When the Cu vacancy on Al-terminated D513 Cu2Al3(0001) (ideal cut) is calculated with PBEsol (remark: the same calculation in r2SCAN missed its lab check on pure metals' adatoms; its lowest form is Al vacancy plus Al on Cu's site; a lower path may exist; another, rearranged cut of this plane is lower; this ideal face wouldn't be stable in equilibrium), the migration barrier is 1.50 eV, the activation energy of diffusion, formation plus migration (stoichiometric crystal at 300 °C) is 2.58 eV and the migration barrier counted from the lowest metastable state on its path is 1.44 eV. When the cobalt (0001) surface with a quarter of its top-layer atoms replaced by chromium is calculated with RPBE (remark: the added element's arrangement is assumed), the work function is 4.6 eV. When the reaction Hf(OtBu)4 → Hf(OtBu)3* + OtBu* (Hf(OtBu)4 = tetrakis(tert-butoxo)hafnium) at a full inhibitor layer of butanethiol (bound by BuSH → C4H9* + S* + ½ H2; 2.7 per nm²) on W(110) (clean surface) (1.48 nm² cell, gas at 10 Pa) is calculated with transition-state theory on r2SCAN+rVV10 (remark: not checked against measurements; the inhibitors move aside, over an unknown barrier; with estimated vibrations), the log10 of the prefactor of the reaction from the adsorbed state in s⁻¹ (250 °C) is 9.8 and the log10 of the rate constant of the reaction from the adsorbed state in s⁻¹ (250 °C) is -20.9. When gaseous In(OMe) (name: methoxoindium) is calculated with binary-encounter-Bethe (BEB) theory on Hartree-Fock orbitals with an ωB97M-V threshold (remark: not checked against measurements), the total electron-impact ionization cross section at 70 eV is 8.76 Å², the total electron-impact ionization cross section at 100 eV is 8.66 Å², the total electron-impact ionization cross section at 200 eV is 7.17 Å², the total electron-impact ionization cross section at 500 eV is 4.43 Å² and the total electron-impact ionization cross section at 1000 eV is 2.75 Å². We ran r2SCAN molecular dynamics on the recoil ejection of Cl from the surface of initially bare TiN(100), then modified (N replaced by 3 Cl: 1.4 per nm²) (kick along the outward normal to the Cl atom, which has 4 Cl-Ti bonds to the surface and lies 0.95 Å below the highest atom, 0.71 nm² cell at 0 K) (remark: not checked against measurements) and found that its outward kinetic energy left to the Cl once it has escaped (estimated after a recoil of 5.047 eV) is 0.32 eV and its outward kinetic energy left to the Cl once it has escaped (estimated after a recoil of 6.718 eV) is 1.94 eV. When the cleavage of the Si–N bond in the silicon nitride model cluster Si(OH)3-N(SiH3)2 by aqueous HF2⁻ in the presence of NH4⁺ (3 further explicit waters, etchant at 1 mol/L, its parts already together, associative path) is calculated with ωB97M-V/C-PCM//B3LYP-D4 (remark: this method missed its lab check; ωB97M-V's Si-N barriers are far below those from measured etch rates), the Gibbs energy barrier at 25 °C (largest rise from the reactants or any minimum reached first) is 65.6 kJ/mol and the log10 of the Eyring rate per bond in s⁻¹ (25 °C, 1 mol/L of preassociated etchant) is 1.3. When the gas-phase reaction BH2OCH(CH2N(CH3)2)(CH3) → BH2OCH(CH2NCH3)(CH3) + CH3 is calculated with r2SCAN+rVV10//PBE0-D3(BJ) (remark: not checked against measurements), the reaction enthalpy at 298 K is 248.6 kJ/mol. We ran r2SCAN on polar orthorhombic (Pca21) Hf0.5Zr0.5O2 with Sm on 6.25% of the cation sites and compensating vacancies on 1.56% of the O sites (stress-free, one quasi-random Hf15Zr15Sm2O63 cell, lowest unconstrained path found for polarization reversal in 32 formula units) (remark: not checked against measurements) and found that its switching barrier is 40.5 meV per formula unit. When gaseous CoH(CO) (name: carbonylhydridocobalt) is calculated with r2SCAN-D4//ωB97X-D3(BJ) (remark: not checked against measurements; a ground state's spin is unsure), the adiabatic ionization energy is 8.70 eV. When the asymmetric 33.6° grain boundary (-2 -13 5)/(-3 -3 2) (Σ33) in CsCl-type RuAl is calculated with r2SCAN, the radius of the largest interstitial hole, to the nearest nucleus is 2.04 Å. When polar orthorhombic (Pca21) Hf0.5Zr0.5O2 with Ge on 6.25% of the cation sites (clamped to the polar phase's (001) plane at +3% biaxial strain, in its own lowest orientation, one quasi-random Hf15Zr15Ge2O64 cell) is calculated with r2SCAN+rVV10 (remark: the best-oriented polar phase is strongly distorted), the mean Bader charge of Ge is 2.54 e, the mean Bader charge of Hf is 2.73 e, the mean Bader charge of Zr is 2.70 e and the mean Bader charge of O is -1.35 e. We ran r2SCAN ΔSCF on r2SCAN+rVV10 geometries on an N atom (bonded to 2 H, and to 2 Ru of the surface) of intact adsorbed NH2 on Ru(0001), with a full layer of H in fcc hollows (coverage 0.99 per nm²) (remark: at best metastable, as a reacted form is lower; a bond of the surface opens) and found that its core-level N 1s binding energy (from the Fermi level, calibrated to one measured line) is 398.11 eV.